DFT results

With transition-state theory on rev-vdW-DF2//r2SCAN+rVV10 (no better than guessing on published processes), we obtain for the initial uptake of (1-ethyl-1,4-cyclohexadiene)(ethylbenzene)ruthenium with no inhibitor on bare Ru(0001) versus amorphous SiO2 with 4.1 OH per nm² (precursor at 10 Pa) (remark: this method missed its lab check on sticking probabilities; first steps on ideal surfaces, not a film's selectivity; one patch of a glass that a learned potential made; the limits are for a further step that takes 1 s or no time; the reference surface relaxed to a lower form; the slab has a lower form; this approach missed its lab check on selectivity; uptake on Ru(0001) may be too high; uptake on SiO2 is rough) a lower limit of log10 of the uptake rate on Ru(0001) over that on SiO2 (150 °C) of 0.5, a lower limit of log10 of the uptake rate on Ru(0001) over that on SiO2 (250 °C) of 1.4, a lower limit of log10 of the uptake rate on Ru(0001) over that on SiO2 (350 °C) of 2.1, a upper limit of log10 of the uptake rate on Ru(0001) over that on SiO2 (150 °C) of 6.6, a upper limit of log10 of the uptake rate on Ru(0001) over that on SiO2 (250 °C) of 9.2 and a upper limit of log10 of the uptake rate on Ru(0001) over that on SiO2 (350 °C) of 9.3.